Computed values

Crystal & Space group & System & Method & Remark & Substitution energy E$_{sub}$ [eV] \\
\hline
Sc2Fe3Al & P63/mmc & Y substituting for Sc, 1 in 12 & MACE-MPA-0 (machine-learned potential) & - & 0.65 \\
hexagonal Rh2 Sn1 Y1 & No. 194 & Sn-site Sb (SbSn), substitution level 1/8 & PET-OMAD-S (machine-learned potential) & - & -0.21 \\
orthorhombic Ru1 Ti3 & No. 63 & Ru-site Ni (NiRu), substitution level 1/8 & DFT-HSE06 & - & 1.26 \\
trigonal C5 Mo4 Si1 W2 & No. 156 & Si-site Sb (SbSi), substitution level 1/4 & rVV10 & doubtful: it includes the strain energy of another functional's geometry & 2.65 \\
monoclinic Cu2 I3 & No. 9 & Cu-site Ag (AgCu) (site 2 of 2), substitution level 1/12 & DFT-r2SCAN & - & 0.07 \\
monoclinic S4 Se4 Sn3 Zr1 & No. 8 & Sn-site Al (AlSn) (next to 2 S and 4 Se), substitution level 1/6 & PET-OMat-S (machine-learned potential) & - & -0.63 \\
monoclinic Ba2 Si1 Te4 & No. 11 & Ba-site La (LaBa) (site 2 of 2), substitution level 1/8 & DFT-r2SCAN & - & 1.25 \\
monoclinic Ca1 Ni1 Si2 & No. 15 & Si-site As (AsSi) (4-fold site), substitution level 1/16 & PET-OMat-S (machine-learned potential) & - & 0.06 \\
cubic Hf1 Mn4 Ti1 & No. 216 & Ti-site Mo (MoTi), substitution level 1/4 & DFT-PBEsol & - & 0.86 \\
AlB2-type PuB2 & P6/mmm & C substituting for B, 1 in 24 & SevenNet-l3i5 (machine-learned potential) & not the ground state & 0.03 \\
Cd2SPo & I-42d & Bi substituting for Po, 1 in 8 & DFT-PBEsol & - & 1.45 \\
rhombohedral Ir2 Pd1 Sn4 & No. 166 & Sn-site Cd (CdSn) (6-fold site), substitution level 1/16 & PET-OMat-S (machine-learned potential) & - & 0.69 \\
orthorhombic Ba5 P4 & No. 64 & Ba-site Cs (CsBa) (14-fold site), substitution level 1/20 & DFT-r2SCAN & - & 1.84 \\
monoclinic Ge5 Mo3 Si3 V1 & No. 6 & Ge-site Al (Al$_\text{Ge}$) (site 1 of 5), substitution level 1/10 & DFT-PBEsol & - & 0.27 \\
orthorhombic As4 Ga7 P3 & No. 44 & Ga-site Be (BeGa) (site 4 of 7), substitution level 1/14 & DFT-HSE06 & - & 1.20 \\
monoclinic Ba2 O2 S2 Si1 & No. 11 & S-site As (AsS) (5-fold site), substitution level 1/8 & MS2 & doubtful: it includes the strain energy of another functional's geometry & 3.12 \\
D88 Zr$_5$Si$_3$ & - & Si-site Fe (FeSi), substitution level 1/12 & DFT-PBEsol & - & 2.85 \\
trigonal Si2 V1 & No. 153 & vanadium-site Bi (Bi$_\text{V}$), substitution level 1/9 & DFT-r2SCAN & - & 7.66 \\
monoclinic N5 Nb1 Ta4 & No. 8 & Ta-site vanadium (site 3 of 4), substitution level 1/12 & r2SCAN+SOC & - & 0.22 \\
Ga3Al4P2As5 & R3m & Te substituting for As (site 1 of 5), 1 in 15 & AM05 & doubtful: it includes the strain energy of another functional's geometry & 1.08 \\
monoclinic Ge1 Sc4 Te4 & No. 12 & Te-site Sb (SbTe) (4-fold site), substitution level 1/24 & DFT-HSE06 & - & 1.87 \\
rhombohedral P1 S2 Ti2 & No. 166 & Ti-site vanadium, substitution level 1/14 & MACE-MPA-0 (machine-learned potential) & doubtful: it includes the strain energy of another functional's geometry & 1.18 \\
orthorhombic Nb5 Si3 & No. 69 & Nb-site Pt (PtNb) (11-fold site), substitution level 1/20 & DFT-HSE06 & doubtful & 1.29 \\
trigonal Pd2 Sn3 Y3 & No. 157 & Pd-site Co (CoPd), substitution level 1/6 & DFT-PBEsol & - & 1.38 \\
L12 AuCu$_3$ & - & Au-site Sb (SbAu), substitution level 1/8 & DFT-r2SCAN & doubtful & 0.74 \\
monoclinic Cd3 Hg2 Se5 & No. 8 & Cd-site Ag (AgCd) (site 2 of 2), substitution level 1/9 & AM05 & doubtful: it includes the strain energy of another functional's geometry & 1.52 \\
tetragonal Cd1 In2 O4 & No. 141 & Cd-site W (WCd), substitution level 1/4 & DFT-r2SCAN & - & 3.03 \\
GaS & R-3m & Hg substituting for Ga, 1 in 14 & rMS-RPBEl & doubtful: it includes the strain energy of another functional's geometry & 1.85 \\
orthorhombic Ba1 In1 P1 & No. 62 & P-site Sb (SbP), substitution level 1/8 & DFT-r2SCAN & - & 0.34 \\
2H-ScCuO$_2$ & No. 194 & O-site Si (SiO), substitution level 1/16 & DFT-HSE06 & doubtful: it includes the strain energy of another functional's geometry & 8.19 \\
rock-salt PbTe & Fm-3m & V substituting for Pb, 1 in 16 & TM & doubtful: it includes the strain energy of another functional's geometry & 1.12 \\
monoclinic As2 Nb1 & No. 12 & As-site Bi (BiAs) (8-fold site), substitution level 1/24 & rev-vdW-DF2 & doubtful: it includes the strain energy of another functional's geometry & 1.59 \\